Simulation summary

Task: estimate the r2SCAN+rVV10 result for AlInHgTe$_2$Se$_2$ in No. 1.
Answer: conduction-band effective mass at 9° from [1−11] 0.13 m_0, electron effective mass along a direction 21° from [100] 0.15 m_0 and conduction-band effective mass at 24° from [111] 0.22 m_0

Task: estimate the r2SCAN+rVV10 result for ordered Sr$_{0.5}$Ca$_{0.5}$Se in No. 194.
Answer: in-plane electron effective mass m*$_{ab}$ 0.54 m_0 and effective electron mass in the c direction 0.41 m_0

Task: estimate the r2SCAN+rVV10 result for C$_9$H$_9$ClN$_4$O in No. 2.
Answer: conduction-band effective mass at 18° from [101] 2.2 m_0, electron effective mass along a direction 32° from [100] 5.3 m_0 and m$_e$* at 11° from the (010) plane normal 13 m_0

Q: What does r2SCAN+rVV10 give for HgGaSeCl in P3m1?
A: The in-plane electron effective mass m*$_{ab}$ is 0.18 m_0 and the effective electron mass in the c direction is 0.34 m_0.

Q: What does DFT-r2SCAN give for NaGdMgWO6 in P21?
A: The electron effective mass along [010] is 2.0 m_0, the effective mass of conduction electrons along a direction inclined 6° to the reciprocal lattice vector a* is 3.4 m_0 and the electron effective mass along a direction 6° from [001] is 9.6 m_0.

Q: What does r2SCAN+rVV10 give for CSO3ClF3 in P21/c?
A: The [101]-direction electron mass is 0.74 m_0 and the [10−1]-direction electron mass is 14 m_0.

Q: What does r2SCAN+rVV10 give for C$_{22}$H$_{18}$Br$_2$N$_2$O$_8$ in No. 12?
A: The effective electron mass in the c direction is 1.6 m_0.

Task: estimate the r2SCAN+rVV10 result for ordered Cs$_{0.5}$Rb$_{0.5}$TlBr$_4$ in No. 82.
Answer: in-plane electron effective mass m*$_{ab}$ 0.66 m_0 and effective electron mass in the c direction 0.84 m_0

Q: What does r2SCAN+U+rVV10 give for MnCd$_2$Rb$_3$Cl$_9$ in No. 164?
A: The in-plane electron effective mass m*$_{ab}$ is 0.32 m_0 and the effective electron mass in the c direction is 0.34 m_0.

Q: What does r2SCAN+rVV10 give for K6H2Cl3F in C2/m?
A: The electron effective mass along [010] is 0.78 m_0, the conduction-band effective mass at 23° from [101] is 1.0 m_0 and the conduction-band effective mass at 18° from [10−1] is 1.3 m_0.

Q: What does r2SCAN+rVV10 give for Rb3Sc3PaS8 in R-3m?
A: The in-plane electron effective mass m*$_{ab}$ is 0.91 m_0 and the effective electron mass in the c direction is 0.87 m_0.

Q: What does r2SCAN+rVV10 give for FrGdSe4 in P4/nbm?
A: The in-plane electron effective mass m*$_{ab}$ is 0.38 m_0 and the effective electron mass in the c direction is 2.4 m_0.

Q: What does DFT-r2SCAN give for ordered Cs$_{1.5}$K$_{0.5}$ReO$_4$ in No. 12?
A: The electron effective mass along [010] is 6.9 m_0, the electron effective mass along a direction 2° from [001] is 8.9 m_0 and the effective mass of conduction electrons along a direction inclined 2° to the reciprocal lattice vector a* is 41 m_0.

Task: estimate the DFT-r2SCAN result for AuCuRb$_2$O$_4$ in No. 38.
Answer: electron effective mass along [100] 0.96 m_0, effective electron mass in the c direction 4.1 m_0 and electron effective mass along [010] 6.1 m_0

Q: What does DFT-r2SCAN give for ordered Cs$_{0.5}$Na$_{0.5}$AcO$_2$ in No. 63?
A: The electron effective mass along [100] is 0.43 m_0, the effective electron mass in the c direction is 0.74 m_0 and the electron effective mass along [010] is 1.1 m_0.

Task: estimate the DFT-r2SCAN result for RbYS$_2$O$_8$ in No. 13.
Answer: electron effective mass along [010] 3.8 m_0 and effective electron mass in the c direction 27 m_0

Q: What does r2SCAN+rVV10 give for BiTm$_2$Tl$_3$Se$_6$ in No. 12?
A: The [10−1]-direction electron mass is 0.19 m_0 and the conduction-band effective mass normal to that direction is 0.35 m_0.

Q: What does r2SCAN+rVV10 give for C$_{14}$H$_{12}$Ag$_2$N$_2$O$_4$ in No. 15?
A: The electron effective mass along a direction 12° from [001] is 2.1 m_0 and the effective mass of conduction electrons along a direction inclined 12° to the reciprocal lattice vector a* is 4.8 m_0.

Q: What does DFT-r2SCAN give for NaTl$_3$Nb$_4$O$_{17}$P$_2$ in No. 40?
A: The electron effective mass along [010] is 1.3 m_0, the effective electron mass in the c direction is 1.5 m_0 and the electron effective mass along [100] is 2.1 m_0.

Task: estimate the r2SCAN+rVV10 result for BSeCl in C2/m.
Answer: electron effective mass along [010] 0.28 m_0, conduction-band effective mass normal to the (001) plane 1.4 m_0 and electron effective mass along [100] 8.2 m_0

Q: What does r2SCAN+U give for SnIn$_2$MnO$_6$ in No. 146?
A: The in-plane electron effective mass m*$_{ab}$ is 0.24 m_0 and the effective electron mass in the c direction is 0.25 m_0.

Task: estimate the DFT-r2SCAN result for MgCuNa$_2$F$_6$ in No. 14.
Answer: electron effective mass along [010] 7.2 m_0, electron effective mass along a direction 7° from [001] 7.6 m_0 and effective mass of conduction electrons along a direction inclined 7° to the reciprocal lattice vector a* 12 m_0

Q: What does r2SCAN+U give for CrFeCu$_2$O$_4$ in No. 164?
A: The in-plane electron effective mass m*$_{ab}$ is 2.0 m_0.

Task: estimate the DFT-r2SCAN result for BiBS3O12 in C2/c.
Answer: electron effective mass along a direction 3° from [001] 2.2 m_0, effective mass of conduction electrons along a direction inclined 3° to the reciprocal lattice vector a* 9.1 m_0 and electron effective mass along [010] 40 m_0

Q: What does DFT-r2SCAN give for AgSn(SO4)2 in R-3?
A: The in-plane electron effective mass m*$_{ab}$ is 1.1 m_0 and the effective electron mass in the c direction is 3.0 m_0.

Task: estimate the r2SCAN+rVV10 result for KFrBr$_2$ in No. 166.
Answer: in-plane electron effective mass m*$_{ab}$ 0.36 m_0 and effective electron mass in the c direction 0.38 m_0

Q: What does DFT-r2SCAN give for Bi$_2$LaO$_4$Br in No. 123?
A: The in-plane electron effective mass m*$_{ab}$ is 0.23 m_0 and the effective electron mass in the c direction is 0.62 m_0.

Q: What does DFT-r2SCAN give for Cu$_6$OF$_{11}$ in No. 1?
A: The conduction-band effective mass at 20° from [1−11] is 3.9 m_0, the conduction-band effective mass at 37° from [11−1] is 7.1 m_0 and the conduction-band effective mass at 20° from [1−1−1] is 14 m_0.

Task: estimate the r2SCAN+rVV10 result for C7H5LaO7S in P-1.
Answer: electron effective mass along a direction 12° from [100] 3.7 m_0, conduction-band effective mass at 16° from [1−11] 16 m_0 and m$_e$* at 17° from the (010) plane normal 31 m_0

Q: What does r2SCAN+rVV10 give for BaHTe in R3m?
A: The in-plane electron effective mass m*$_{ab}$ is 0.55 m_0 and the effective electron mass in the c direction is 0.60 m_0.

Q: What does DFT-r2SCAN give for Pu$_2$O$_5$ in No. 15?
A: The effective electron mass in the c direction is 2.2 m_0, the effective mass of electrons normal to the (100) plane is 14 m_0 and the electron effective mass along [010] is 25 m_0.

Q: What does DFT-r2SCAN give for NpGaPbO$_5$ in No. 15?
A: The effective electron mass in the c direction is 1.5 m_0 and the effective mass of electrons normal to the (100) plane is 13 m_0.